With r2SCAN, we obtain for INaO6Sr2 in P21/c, no. 14 (temp. 300 K) a phonon thermal conductivity (κ_ph) of 2.0 W/m-K, a lattice thermal conductivity κ_pure of isotopically pure material of 2.0 W/m-K, a lattice thermal conductivity κ_L for 100 nm grains of 1.5 W/m-K, a thermal diffusivity of the lattice of 0.82 mm²/s, a C_V of 2.39 MJ/(m³ K) and a heat-capacity-weighted anharmonic linewidth (% of frequency) of 2.8.
With r2SCAN, we obtain for CuMgZn2Se4 in I-42m (at 300 K) (remark: metallic, and in good metals electrons carry most of the heat; the lattice part leaves out scattering by electrons, so may be too high) a phonon thermal conductivity (κ_ph) of 9.3 W/m-K, a lattice thermal conductivity κ_pure of isotopically pure material of 9.5 W/m-K, a lattice thermal conductivity κ_L for 100 nm grains of 4.6 W/m-K, a thermal diffusivity of the lattice of 5.5 mm²/s, a C_V of 1.70 MJ/(m³ K) and a heat-capacity-weighted anharmonic linewidth (% of frequency) of 1.5.
With r²SCAN+U, we obtain for NiU2O6 in P321 (at 600 K) an a-axis phonon thermal conductivity κ_ph of 2.7 W/m-K, a b-axis lattice thermal conductivity of 2.7 W/m-K and a lattice thermal conductivity along the c axis of 3.7 W/m-K.
With r2SCAN, we obtain for Lu2GeO5 in P21/c (at 600 K) an a-axis phonon thermal conductivity κ_ph of 1.7 W/m-K, a b-axis lattice thermal conductivity of 2.1 W/m-K and a lattice thermal conductivity along the c axis of 1.7 W/m-K.
Calculations on Cd2O3Zn in Imm2, no. 44 (temp. 300 K) with r2SCAN yield an a-axis phonon thermal conductivity κ_ph of 12 W/m-K, a b-axis lattice thermal conductivity of 9.0 W/m-K and a lattice thermal conductivity along the c axis of 9.9 W/m-K.
Calculations on Rh2S3 (dirhodium trisulfide) in R-3c, no. 167 (temp. 300 K) with r2SCAN yield an a-axis phonon thermal conductivity κ_ph of 25 W/m-K, a b-axis lattice thermal conductivity of 25 W/m-K and a lattice thermal conductivity along the c axis of 28 W/m-K.
With r²SCAN+rVV10, we obtain for P2S7Zr in Fddd, no. 70 (temp. 300 K) an a-axis phonon thermal conductivity κ_ph of 1.5 W/m-K, a b-axis lattice thermal conductivity of 2.0 W/m-K and a lattice thermal conductivity along the c axis of 2.6 W/m-K.
With r2SCAN, we obtain for AgO6SnTe in C2/c, no. 15 (temp. 600 K) a phonon thermal conductivity (κ_ph) of 3.4 W/m-K, a lattice thermal conductivity κ_pure of isotopically pure material of 3.4 W/m-K, a lattice thermal conductivity κ_L for 100 nm grains of 2.7 W/m-K, a thermal diffusivity of the lattice of 1.2 mm²/s, a C_V of 2.94 MJ/(m³ K) and a heat-capacity-weighted anharmonic linewidth (% of frequency) of 2.4.
Calculations on MnRhSe4Ti in Cm, no. 8 (temp. 600 K) with r2SCAN (remark: metallic, and in good metals electrons carry most of the heat; the lattice part leaves out scattering by electrons, so may be too high) yield an a-axis phonon thermal conductivity κ_ph of 0.69 W/m-K, a b-axis lattice thermal conductivity of 1.1 W/m-K and a lattice thermal conductivity along the c axis of 0.75 W/m-K.
With r²SCAN+rVV10, we obtain for ZrS2 in R-3m (at 300 K) an a-axis phonon thermal conductivity κ_ph of 14 W/m-K, a b-axis lattice thermal conductivity of 14 W/m-K and a lattice thermal conductivity along the c axis of 2.4 W/m-K. Measurements on ZrS2 (P-3m1) find a thermal conductivity of 2.22 W/(m K).
Calculations on Ca2GaNbO6 in P21/c, no. 14 (temp. 300 K) with r2SCAN yield a phonon thermal conductivity (κ_ph) of 5.7 W/m-K, a lattice thermal conductivity κ_pure of isotopically pure material of 5.7 W/m-K, a lattice thermal conductivity κ_L for 100 nm grains of 4.3 W/m-K, a thermal diffusivity of the lattice of 2.0 mm²/s, a C_V of 2.83 MJ/(m³ K) and a heat-capacity-weighted anharmonic linewidth (% of frequency) of 2.3.
Calculations on TlMnCl3 (thallium manganese trichloride) in Pnma, no. 62 (temp. 300 K) with r²SCAN+U+rVV10 yield a phonon thermal conductivity (κ_ph) of 0.73 W/m-K, a lattice thermal conductivity κ_pure of isotopically pure material of 0.73 W/m-K, a lattice thermal conductivity κ_L for 100 nm grains of 0.61 W/m-K, a thermal diffusivity of the lattice of 0.45 mm²/s, a C_V of 1.61 MJ/(m³ K) and a heat-capacity-weighted anharmonic linewidth (% of frequency) of 6.6.
With r2SCAN, we obtain for Nd2O2Te (neodymium oxytelluride) in I4/mmm, no. 139 (temp. 600 K) an a-axis phonon thermal conductivity κ_ph of 4.2 W/m-K, a b-axis lattice thermal conductivity of 4.2 W/m-K and a lattice thermal conductivity along the c axis of 1.5 W/m-K.
With r²SCAN+rVV10, we obtain for AlBa3P3 in Cmce, no. 64 (temp. 300 K) a phonon thermal conductivity (κ_ph) of 1.5 W/m-K, a lattice thermal conductivity κ_pure of isotopically pure material of 1.5 W/m-K, a lattice thermal conductivity κ_L for 100 nm grains of 1.0 W/m-K, a thermal diffusivity of the lattice of 1.2 mm²/s, a C_V of 1.28 MJ/(m³ K) and a heat-capacity-weighted anharmonic linewidth (% of frequency) of 2.6.
Calculations on Ce2AuP2O in P-1 (at 300 K) with r2SCAN yield a phonon thermal conductivity (κ_ph) of 2.9 W/m-K, a lattice thermal conductivity κ_pure of isotopically pure material of 2.9 W/m-K, a lattice thermal conductivity κ_L for 100 nm grains of 1.8 W/m-K, a thermal diffusivity of the lattice of 1.5 mm²/s, a C_V of 1.86 MJ/(m³ K) and a heat-capacity-weighted anharmonic linewidth (% of frequency) of 2.0.
Calculations on GaO6SbZn2 in R3, no. 146 (temp. 600 K) with r2SCAN yield an a-axis phonon thermal conductivity κ_ph of 3.5 W/m-K, a b-axis lattice thermal conductivity of 3.5 W/m-K and a lattice thermal conductivity along the c axis of 3.7 W/m-K.